Simulation summary

crystal; case; method; remark; polar emission angle of reflected argon, measured from the target normal [deg]; scattering angle of reflected Ar relative to the incident direction [deg]
amorphous SiO₂ with Si-CH₃ at a density of 4.1 nm⁻²; one impact of a neutral 35 eV Ar atom, incident along the normal, on a line that passes 0.98 Å from H 1.2 Å above the top and 1.54 Å from H 1.4 Å above the top, slab at 0 K; r2SCAN molecular dynamics; "not checked against measurements; one trajectory, not a mean; a learned potential made the glass"; 25; 155